Simulation summary

According to r2SCAN, Tb3Ir2Ge3 [Cmcm] has a ΔEf of -1.02 eV per atom.

At the r2SCAN level, AuPd2Sr2 [Immm, orthorhombic] shows a ΔEf of -0.71 eV per atom.

According to r2SCAN, La2FeSn4 [Amm2] has a ΔEf of -0.57 eV per atom.

At the r2SCAN level, Cu2RhSc6 [Immm, orthorhombic] shows a ΔEf of -0.34 eV per atom.

At the r2SCAN level, Ag2Ba8Sr [C2/m, monoclinic] shows a ΔEf of -0.04 eV per atom.

At the r2SCAN level, AgIr5La8 [I-4, tetragonal] shows a ΔEf of -0.70 eV per atom.

According to r2SCAN+U+rVV10, CuF16Sb2Xe2 [P2_1/c, monoclinic] has a ΔEf of -1.88 eV per atom.

At the r2SCAN+rVV10 level, C10H20N2O6 [P2_1/c, monoclinic] shows a ΔEf of -0.44 eV per atom.

At the r2SCAN level, GaMo6Ru [Pm-3, cubic] shows a ΔEf of -0.03 eV per atom.

At the r2SCAN level, ScZn6Zr [P-6m2, hexagonal] shows a ΔEf of -0.33 eV per atom.

According to r2SCAN+U, Mo2O6TiV [R3, rhombohedral] has a ΔEf of -2.39 eV per atom.

At the r2SCAN level, CoCrGaV [F-43m, cubic] shows a ΔEf of -0.10 eV per atom.

According to r2SCAN, Nb6Mo3Mn [P21/m] has a ΔEf of -0.06 eV per atom.

At the r2SCAN+rVV10 level, AlPSe3 [C2/m, monoclinic] shows a ΔEf of -0.43 eV per atom.

According to r2SCAN, AuZr [P4/mmm, tetragonal] has a ΔEf of -0.52 eV per atom.

According to r2SCAN, Fe3Si [Immm] has a ΔEf of -0.18 eV per atom. In experiments on Fe3Si (Fm-3m), the formation enthalpy is -93.8 kJ/mol (298 K).